Calculations on a Si vacancy near the interface of SiO2 on the polar faces of 4H-SiC (5.8 Å into the 4H-SiC from interface 1, the Si face, (0001), of 4H-SiC against SiO2, at a site bonded to 4 C) with TASK (remark: one site in one model; a metastable level in HSE06; the defect moves or rebonds away from this site; the same calculation in HSE06 missed its lab check) yield a (0/-1) charge transition level above the VBM of 4H-SiC of 1.46 eV.